## individual Ta atom on the (100) surface of W
RPBE results
remark: the same calculation in r2SCAN+rVV10 missed its lab check on barriers
lowest hopping diffusion barrier: 1.761 eV
adatom migration barrier for hopping in the second most favourable direction: 1.791 eV
exchange diffusion barrier with a surface atom: 2.095 eV

## single Ti adatom on Au(111) with both in-plane lattice constants reduced by 1.5%
r²SCAN+rVV10 results
remark: not checked against measurements; the adatom is metastable, as it's lower once it enters or rearranges the surface
lowest hopping diffusion barrier: 0.025 eV
exchange diffusion barrier with a surface atom: 0.364 eV

## isolated W adatom on Cu(100) whose top layer contains Au at a fraction of 1/4
r²SCAN+rVV10 results
remark: not checked against measurements; a lower route may have been missed; a lower site may have been missed; the adatom is metastable, as it's lower once it enters or rearranges the surface; it may sink or react before it hops; the adatom is partly embedded, or the surface buckles under it; functionals disagree on its spin; the added element's arrangement is assumed
lowest hopping diffusion barrier: 0.501 eV
exchange diffusion barrier with a surface atom: 0.231 eV

## single-atom Cr on monolayer h-BN
HSE06//r²SCAN+rVV10 results
remark: the same calculation in r2SCAN+rVV10 missed its lab check on barriers
lowest hopping diffusion barrier: 0.007 eV

## individual S atom on the (10-10) surface of Ru
DFT-PBEsol results
remark: the same calculation in r2SCAN+rVV10 missed its lab check on barriers
lowest hopping diffusion barrier: 0.592 eV
adatom migration barrier for hopping in the second most favourable direction: 0.775 eV

## adsorbed Ru monomer on C-modified Ir(111) (¼ ML C)
DFT-PBEsol results
remark: not checked against measurements; the added element's arrangement is assumed
lowest hopping diffusion barrier: 1.560 eV

## single N adatom on clean α-Al2O3(0001)
rev-vdW-DF2 results
remark: the same calculation in r2SCAN+rVV10 missed its lab check on barriers; assumes that the spin changes freely along the path
lowest hopping diffusion barrier: 1.177 eV

## single adsorbed iridium atom on (111)-oriented silver strained 3% in biaxial tension
DFT-PBEsol results
remark: not checked against measurements; functionals disagree on its spin
lowest hopping diffusion barrier: 0.072 eV

## Co monomer on bare NiAl(110)
r²SCAN+rVV10 results
remark: this method missed its lab check on barriers
lowest hopping diffusion barrier: 0.524 eV

## a single W adatom on Ta(110) with Mo in a quarter of its top layer
r²SCAN+rVV10 results
remark: not checked against measurements; the added element's arrangement is assumed
lowest hopping diffusion barrier: 1.332 eV
exchange diffusion barrier with a surface atom: 1.916 eV

## Ag monomer on monolayer MoSe2
rev-vdW-DF2 results
remark: the same calculation in r2SCAN+rVV10 missed its lab check on barriers
lowest hopping diffusion barrier: 0.066 eV

## Ge/1T-ZrS2 monolayer (single adatom)
DFT-PBEsol results
remark: the same calculation in r2SCAN+rVV10 missed its lab check on barriers
lowest hopping diffusion barrier: 0.561 eV

## individual In atom on the (0001) surface of Mg
r²SCAN+rVV10 results
remark: this method missed its lab check on barriers
lowest hopping diffusion barrier: 0.017 eV

## individual Cl atom on the (0001) surface of Re
DFT-PBEsol results
remark: the same calculation in r2SCAN+rVV10 missed its lab check on barriers
lowest hopping diffusion barrier: 0.302 eV

## individual Y atom on the (110) surface of Mo
r²SCAN+rVV10 results
remark: this method missed its lab check on barriers
lowest hopping diffusion barrier: 0.188 eV

## single adsorbed ruthenium atom on (111)-oriented platinum strained 3% in biaxial tension
r²SCAN+rVV10 results
remark: not checked against measurements; the slab's magnetism may be an artefact
lowest hopping diffusion barrier: 0.442 eV
exchange diffusion barrier with a surface atom: 0.856 eV

## individual Mn atom on the (0001) surface of Os
r²SCAN+rVV10 results
remark: this method missed its lab check on barriers
lowest hopping diffusion barrier: 0.201 eV

## a single Mo adatom on monolayer WS2 under 3% of biaxial tension
r²SCAN+rVV10 results
remark: this method missed its lab check on barriers; the adatom is metastable, as it's lower once it enters or rearranges the surface; it may sink or react before it hops; assumes that the spin changes freely along the path
lowest hopping diffusion barrier: 1.262 eV

## Bi monomer on bare RuAl(110)
r²SCAN+rVV10 results
remark: this method missed its lab check on barriers; the program warned about an electronic state; the slab's magnetism may be an artefact
lowest hopping diffusion barrier: 0.569 eV

## a single Co adatom on bare TaC(100)
r²SCAN+rVV10 results
remark: this method missed its lab check on barriers; functionals disagree on its spin
lowest hopping diffusion barrier: 0.188 eV

## single Nb adatom on θ-TaN(0001) where NH fills every position of the next N
rev-vdW-DF2 results
remark: the same calculation in r2SCAN+rVV10 missed its lab check on barriers; the adatom is metastable, as it's lower once it enters or rearranges the surface; it has partly or wholly broken a bond of the surface; an idealized termination
lowest hopping diffusion barrier: 1.961 eV

## Re monomer on bare MgO(100)
DFT-PBEsol results
remark: the same calculation in r2SCAN+rVV10 missed its lab check on barriers; assumes that the spin changes freely along the path
lowest hopping diffusion barrier: 0.674 eV

## individual Os atom on the (111) surface of Ni
r²SCAN+rVV10 results
remark: this method missed its lab check on barriers
lowest hopping diffusion barrier: 0.090 eV